Calculated properties

| Crystal | Case | Method | Remark | Core-level Zn 2p binding-energy shift (relative to its element's mean in the defect-free film) [eV] |
|---|---|---|---|---|
| low-density a-InGaZnO4 (ρ = 4.75 g/cm³) | Zn atom (neighbours O at 1.89, 1.91 and 2.20 Å; H at 1.65 Å; nearest metal Ga at 2.96 Å; 1.65 Å from the defect) at an O vacancy holding one H (charge +1; as H on metal; the missing O was bonded to 1 In, 1 Ga and 2 Zn; nearest metals Zn at 1.7 Å, Zn at 1.9 Å, Ga at 2.2 Å, In at 2.5 Å and Zn at 3.1 Å) | LAK ΔSCF on r²SCAN geometries | not checked against measurements; a learned potential made the glass; without the cell's charged background, about 0.2 eV higher per unit of positive charge | 0.38 |